Calculated properties

Formula & Symmetry & System & Theory & Remark & Result \\
\hline
SnSi$_3$O$_8$ & C2, no. 5 & - & r2SCAN+rVV10 & doubtful & directionally averaged hole effective mass (harmonic mean) 4.243 m0 \\
Al$_2$TaBiO$_8$ & P2, no. 3 & - & DFT (PBE) & doubtful & directionally averaged hole effective mass (harmonic mean) 1.368 m0 \\
Zn4SSe2Te & P3m1 & +0.8% biaxial strain in the (0001) plane & DFT (r2SCAN) & - & directionally averaged hole effective mass (harmonic mean) 0.322 m0; E(ε) − E(0) 1.119 meV per atom; direction-averaged in-plane stress σ$_{ip}$ (positive for tension) 1.019 GPa \\
CdInAlO4 & R3m & -1.6% biaxial strain in the (11-20) plane & revPBE+D3 & doubtful & directionally averaged hole effective mass (harmonic mean) 2.731 m0 \\